Task: estimate the PBEsol at r2SCAN's lattice result for the complex formed by a boron atom occupying a silicon lattice site and a sulfur atom occupying a carbon lattice site (B_Si–S_C) in 4H-silicon carbide (4H polytype, charge 0, C3v symmetry, atom: the defect's B, with 3 C and 1 S as neighbours).
Answer: Einstein frequency along the stiffest axis (all other atoms fixed) 692 cm^-1